Simulation summary

an O vacancy with added N near the interface of amorphous HfO2 on amorphous In3GaZn2O8, 0.5 Å into the amorphous In3GaZn2O8 from interface 1 / TASK (remark: one site in one model; a metastable level in HSE06; the glass itself may hold the carrier; the passivant doesn't stay bonded at the defect; includes a wider rearrangement of the stack; its depth differs with its charge; the same calculation in HSE06 missed its lab check) / transition level above valence band of amorphous In3GaZn2O8 (+5/+4) 1.14 eV
interstitial O near the interface of amorphous Al2O3 on amorphous In3GaZn2O8, 2.7 Å into the amorphous In3GaZn2O8 from interface 1, bonded to 1 In + 1 O + 1 Zn at charge +1, bonded to 2 Ga + 1 In at charge -2 / DFT-r2SCAN (remark: one site in one model; a metastable level in HSE06; the glass itself may hold the carrier; not converged with the cell's size; the same calculation in HSE06 missed its lab check) / transition level above valence band of amorphous In3GaZn2O8 (-1/-2) 0.28 eV